Nb(110) with its terrace covered by 0.8 F per nm², etch step *NbOF2 + *F → NbOF3(g) (the Nb is an adatom, and takes F from the terrace), surface area of 1.23 nm² per cell; r²SCAN+rVV10 (remark: its electronic state is in doubt); ZPVE correction to the reaction energy to the isolated products 0.00 eV
Si0.5Ge0.5(100)-(2×1), with one H on each dimer atom, etch step (*Si)GeH3 → *SiH + GeH2(g) (GeH2 leaving; once the site has reacted with 2 H2), at the Ge that starts bonded to H at 1.53, H at 1.53, H at 1.54 and Si at 2.39 Å, whose 1.53 Å bond breaks, whose 2.39 Å bond breaks, 1.22 nm² cell; r²SCAN+rVV10 (remark: may include the relief of strain in an etched pit; one random arrangement of the alloy); zero-point correction to the reaction energy (to the separated products) -0.14 eV
(010) surface of YF₃, ligand transfer F* + Hhfac → hfac* + HF, which hands hfac to a top Y atom (originally bonded to 8 F), surface area of 1.66 nm² per cell; r²SCAN+rVV10 (remark: the product has a lower form); ZPE correction to the reaction energy (separated reactants → separated products) -0.09 eV
clean a-InGaZnO₄, etch step (*F)2(*O)2(*OH)GaF → the surface without it + GaF3(g) (GaF3 leaving; once the site has reacted with 3 HF), surface area of 1.16 nm² per cell; r²SCAN+rVV10 (remark: one patch of a glass that a learned potential made; other bonds change too); ZPVE correction to the reaction energy to the isolated products -0.03 eV
H-terminated Si(100)-(2×1), one H per dimer atom, etch step (*Ge)2(*GeH)SiH + H(g) → (*Ge)2SiH2 + *GeH• (H• breaking the Si-Ge dimer bond, from the Si side; Ge in place of three of the site's Si neighbours), surface area of 1.18 nm² per cell; r²SCAN+rVV10; ZPVE correction to ΔE_rxn (product relative to separated reactants) 0.18 eV
amorphous Si₂N₂O terminated with 1.7 NH₂, 3.4 OH and 3.4 NH groups per nm², etch step (*NH)2(*O)SiF + HF(g) → (*NH)2SiF2 + *OH (HF breaking the Si-O back bond), cleaving the 1.64 Å bond of the Si initially bound to F, O, N and N at 1.59, 1.64, 1.69 and 1.71 Å, respectively, 1.18 nm² slab cell; r²SCAN+rVV10 (remark: its edge-sharing tetrahedra may be unusually reactive; one patch of a glass that a learned potential made; one site of one small amorphous model; the surface is metastable, as it has a lower form); ZPE correction to ΔE_rxn (product relative to separated reactants) 0.08 eV
fluorinated beta-Ga₂O₃(010), 11.6 F/nm², ligand transfer F* + SiHCl(CH3)2 → Cl* + SiHF(CH3)2, which hands Cl to a top Ga atom (originally bonded to 3 F and 2 O), surface area of 1.37 nm² per cell; r²SCAN+rVV10 (remark: the ligand ends on another atom; the surface is metastable, as it has a lower form); ZPE correction to the reaction energy (separated reactants → separated products) 0.00 eV
clean In₀.₅Ga₀.₅P(110) surface, reaction Ga(CH3)3(g) → Ga(CH3)2* + CH3* (dissociative adsorption; Ga(CH3)2 goes to the P atom and CH3 to the Ga atom) at two bonded surface atoms (bare Ga and bare P), A = 1.36 nm² per surface cell; r²SCAN+rVV10 (remark: one random arrangement of the alloy); ZPE(product) − ZPE(separated reactants) 0.07 eV
Si₄₄N₆₂H₂₆ supercell representing amorphous SiN:H with 20 at% H, reaction Si-H + HBr → Si-Br + H2 of one molecule with one Si-H bond, r(Si–H) = 1.47 Å, one bond selected for low E_TS, attacked Si CN = 1 (H) + 3 (N), leaving H CN = 1 (Si); r²SCAN+rVV10 (remark: the glass is a bond-switching model; the molecule splits at another bond first); ΔZPE of reaction (free gas + empty glass → reacted glass + gas-phase by-product) -0.10 eV
bare anatase TiO2(101), etch step *TiCl + HCl(g) → *TiCl-Cl + H (on 1 O) (HCl splitting its H-Cl bond; once the site has reacted with 1 HCl), 1.16 nm² cell; r²SCAN+rVV10 (remark: other bonds change too; the product isn't quite the equation's); ZPVE correction to ΔE_rxn (product relative to separated reactants) 0.14 eV
W(110) with its terrace covered by 5.3 Cl per nm², etch step *WOCl + *Cl → WOCl2(g) (the W is an adatom, and takes Cl from the terrace), surface area of 1.13 nm² per cell; r²SCAN+rVV10 (remark: the open-shell product is less sure); ZPVE correction to the reaction energy to the isolated products -0.04 eV
F/NH-terminated a-Si₃N₄ (4.3 F/nm², 4.3 NH/nm²), etch step (*N)SiF3 + HF(g) + HF(g) → *NH + HF(g) + SiF4(g) (HF breaking the last Si-N back bond, with a second HF as the proton's relay; once the site has reacted with 2 HF), reaction site: Si, initial bonds to F: 1.57, 1.57 and 1.58 Å, to N: 1.68 Å, bond broken: 1.68 Å, cell area: 1.16 nm²; r²SCAN+rVV10 (remark: its edge-sharing tetrahedra may be unusually reactive; one patch of a glass that a learned potential made; one site of one small amorphous model; the reference surface relaxed to a lower form; the surface is metastable, as it has a lower form); ZPE correction to the reaction energy (separated reactants → separated products) 0.08 eV
InF3(01-12), ligand transfer F* + Hacac → acac* + HF, which hands acac to a top In atom (originally bonded to 6 F), 1.17 nm² cell; r²SCAN+rVV10 (remark: the product has a lower form); ZPE correction to the reaction energy (separated reactants → separated products) -0.10 eV
Ge(111) with a single hydrogen atom chemisorbed on each first-layer germanium atom, etch step (*Ge)GeF3 + HF(g) → *GeH + GeF4(g) (HF breaking the last Ge-Ge back bond; once the site has reacted with 2 HF), simulation cell of 1.25 nm²; r²SCAN+rVV10 (remark: may include the relief of strain in an etched pit; other bonds change too; the product probably lies well above its usual form); ZPE correction to the reaction energy (separated reactants → separated products) -0.03 eV
adsorbate-free m-HfO₂(001), etch step HBr(g) → Br (on 2 Hf) + H (on 1 O) (HBr splitting its H-Br bond, starting over Hf and O), surface area of 1.06 nm² per cell; r²SCAN+rVV10 (remark: the surface is metastable, as it has a lower form); ZPVE correction to ΔE_rxn (product relative to separated reactants) 0.15 eV
Mo(110) with its terrace covered by 0.9 I per nm², etch step *MoI2 + *I → MoI3(g) (the Mo is an adatom, and takes I from the terrace), surface area of 1.12 nm² per cell; r²SCAN+rVV10 (remark: the open-shell product is less sure); ZPVE correction to the reaction energy to the isolated products -0.03 eV
hydroxylated α-cristobalite SiO₂(101) with 4.9 single silanols per nm², reaction O-HfCl3* + O → O-HfOCl2* + Cl (ligand's substitution by a radical; following O-H* + HfCl4 → O-HfCl3* + HCl; the grafted Hf is bonded to one O and one OH of the surface), A = 1.63 nm² per surface cell; r²SCAN+rVV10; ZPE correction to the reaction energy, separated reactants → separated products 0.02 eV
amorphous-phase Zn₂SiO₄, reaction Zn-O + H2O → Zn-OH + H-O of one molecule with one Zn-O bond, at one representative 1.9 Å Zn–O bond, attacked Zn coordinated by 4 O, leaving O by 1 Si and 2 Zn at 113° and 119° to that bond; r²SCAN+rVV10 (remark: a learned potential made the glass; other bonds change too; the attacked bond doesn't fully break; includes a lasting rearrangement of the glass); ΔE_ZPE for the reaction (starting from the free gas and the empty glass) 0.09 eV
RuAl(110) with 1.0 Br per nm² on the terrace, etch step *AlBr + *Br → AlBr2(g) (the Al is an adatom, and takes Br from the terrace), surface area of 1.00 nm² per cell; r²SCAN+rVV10 (remark: r2SCAN+rVV10's magnetism here may be an artefact; the open-shell product is less sure); ZPVE correction to the reaction energy to the isolated products -0.04 eV
fluorinated monoclinic ZrO2(-111), with 18.0 F per nm², etch step *ZrF4 + HF(g) → *ZrF4-F + H (on 1 O) (HF splitting its H-F bond), at a site with one Zr that starts bonded to O at 1.97, O at 1.99, O at 2.24, F at 2.02, F at 2.07, F at 2.16 and F at 2.36 Å, 1.33 nm² cell; r²SCAN+rVV10 (remark: the product is barely a minimum; the surface is metastable, as it has a lower form); ZPE correction to ΔE_rxn (product relative to separated reactants) 0.11 eV
amorphous Zr2Al2O7, reaction Al-O + H2O → Al-OH + H-O of one molecule with one Al-O bond, at one 1.82 Å bond picked as typical, with the attacked Al bonded to 5 O, and the leaving O to 1 Al and 2 Zr at angles of 108° and 136° to the bond; r²SCAN+rVV10 (remark: a learned potential made the glass; other bonds change too; the attacked bond doesn't fully break); ΔE_ZPE for the reaction (starting from the free gas and the empty glass) 0.13 eV
amorphous Hf2Si2O5N2, reaction Si-N + H2O → Si-OH + H-N of one molecule with one Si-N bond, at one 1.69 Å bond picked as typical, with the attacked Si bonded to 3 O and 1 N, and the leaving N to 2 Si and 1 Hf at angles of 121° and 139° to the bond; r²SCAN+rVV10 (remark: a learned potential made the glass; other bonds change too; the attacked bond doesn't fully break); ΔE_ZPE for the reaction (starting from the free gas and the empty glass) 0.13 eV
Re(0001) with 1.0 O per nm² on its terrace, etch step *ReO2 + *O → ReO3(g) (the Re is an adatom, and takes O from the terrace), 1.05 nm² cell; r²SCAN+rVV10 (remark: the open-shell product is less sure); ZPVE correction to the reaction energy to the isolated products -0.03 eV
Cu(111) with its terrace covered by 4.6 Br per nm², etch step *CuBr + *Br → CuBr2(g) (the Cu is an adatom, and takes Br from the terrace), surface area of 0.88 nm² per cell; r²SCAN+rVV10 (remark: the open-shell product is less sure); ZPVE correction to the reaction energy to the isolated products -0.02 eV